Calculated properties

amorphous In-Ga-Zn-O (In:Ga:Zn = 1:3:6), Zn atom (bonded to 5 O; 3.16 Å from the defect) at an O vacancy (charge +2; the missing O was bonded to 1 In, 1 Ga and 1 Zn; nearest metals Ga at 2.3 Å, Zn at 2.4 Å, In at 2.5 Å, Ga at 2.7 Å and Zn at 3.2 Å) | r2SCAN meta-GGA (remark: not checked against measurements; a learned potential made the glass; without the cell's charged background, about 0.2 eV higher per unit of positive charge; with the core hole its sign may differ) | initial-state ΔBE(Zn 1s) vs. the Zn mean in the defect-free film: -0.19 eV | Zn 1s BE shift (initial state only, same atom, defective minus pristine): -0.29 eV